{"formula": "Ca2NiRhO6", "sg": "C2/m", "xc": "r²SCAN+U", "single-crystal elastic constant C44 [GPa]": 45.4, "single-crystal elastic constant C55 [GPa]": 70.2, "single-crystal elastic constant C66 [GPa]": 22.9, "single-crystal elastic constant C15 [GPa]": -7.0, "single-crystal elastic constant C25 [GPa]": -11.5, "single-crystal elastic constant C35 [GPa]": -21.9}
{"formula": "trigonal K-Hg compound K₂Hg₇", "sg": "P-3m1, #164", "xc": "DFT (r2SCAN)", "single-crystal elastic constant C11 [GPa]": 24.1, "single-crystal elastic constant C12 [GPa]": 15.2, "single-crystal elastic constant C13 [GPa]": 16.3, "single-crystal elastic constant C33 [GPa]": 29.4, "single-crystal elastic constant C44 [GPa]": 7.9, "single-crystal elastic constant C14 [GPa]": 3.1}
{"formula": "orthorhombic potassium holmium copper selenide KHo₂CuSe₄", "sg": "Cmcm, #63", "xc": "r²SCAN+rVV10", "single-crystal elastic constant C11 [GPa]": 113, "single-crystal elastic constant C12 [GPa]": 33.7, "single-crystal elastic constant C13 [GPa]": 26.1, "single-crystal elastic constant C22 [GPa]": 77.0, "single-crystal elastic constant C23 [GPa]": 37.5, "single-crystal elastic constant C33 [GPa]": 97.5}
{"formula": "monoclinic zirconium nickel phosphide Zr₂Ni₂P₃", "sg": "C2/m, #12", "xc": "DFT (r2SCAN)", "single-crystal elastic constant C11 [GPa]": 271, "single-crystal elastic constant C12 [GPa]": 89.2, "single-crystal elastic constant C13 [GPa]": 125, "single-crystal elastic constant C22 [GPa]": 275, "single-crystal elastic constant C23 [GPa]": 130, "single-crystal elastic constant C33 [GPa]": 231}
{"formula": "orthorhombic zirconium zinc nitride Zr₂ZnN", "sg": "Cmcm, #63", "xc": "DFT (r2SCAN)", "single-crystal elastic constant C11 [GPa]": 279, "single-crystal elastic constant C12 [GPa]": 88.8, "single-crystal elastic constant C13 [GPa]": 85.1, "single-crystal elastic constant C22 [GPa]": 251, "single-crystal elastic constant C23 [GPa]": 65.4, "single-crystal elastic constant C33 [GPa]": 353}
{"formula": "PrAsO4", "sg": "I41/a", "xc": "DFT (r2SCAN)", "single-crystal elastic constant C11 [GPa]": 232, "single-crystal elastic constant C12 [GPa]": 122, "single-crystal elastic constant C13 [GPa]": 101, "single-crystal elastic constant C33 [GPa]": 205, "single-crystal elastic constant C44 [GPa]": 63.7, "single-crystal elastic constant C66 [GPa]": 78.7}
{"formula": "Ca4NiCu3", "sg": "Pmm2", "xc": "DFT (r2SCAN)", "single-crystal elastic constant C11 [GPa]": 62.0, "single-crystal elastic constant C12 [GPa]": 30.9, "single-crystal elastic constant C13 [GPa]": 29.5, "single-crystal elastic constant C22 [GPa]": 74.5, "single-crystal elastic constant C23 [GPa]": 31.0, "single-crystal elastic constant C33 [GPa]": 58.4}
{"formula": "triclinic C₉H₈BrNO₂", "sg": "P-1, #2", "xc": "r²SCAN+rVV10", "single-crystal elastic constant C44 [GPa]": 2.9, "single-crystal elastic constant C55 [GPa]": 17.5, "single-crystal elastic constant C66 [GPa]": 5.5, "single-crystal elastic constant C14 [GPa]": -2.4, "single-crystal elastic constant C15 [GPa]": -3.7, "single-crystal elastic constant C16 [GPa]": 4.4}